Calculated properties

r2SCAN+D3(BJ) run on cubic K4Ba4Hg4BiSb3 (P-43m) (remark: doubtful: it includes the strain energy of another functional's geometry) finished: formation energy = -0.8 eV per atom
GGA-PBEsol run on MgCdS2 (Cm) finished: formation energy = -1.0 eV per atom
HSE run on orthorhombic Sc2Co4MgZn (Amm2) finished: formation energy = 0.1 eV per atom
GGA-PBEsol run on monoclinic IrCo5 (Cm) finished: formation energy = 0.0 eV per atom
r2SCAN+rVV10 run on tetragonal Pb2CdS2Se (I4/mmm) finished: formation energy = -0.7 eV per atom
GGA-PBEsol run on monoclinic Rb2Li4Ac2Bi3Sb (Cm) finished: formation energy = -0.7 eV per atom
GGA-PBEsol run on Li2MgSnSe4 (Pc) finished: formation energy = -0.9 eV per atom
DFT-LDA run on rhombohedral Hf2ZrNbN3 (R3m) (remark: doubtful: it includes the strain energy of another functional's geometry) finished: formation energy = -1.8 eV per atom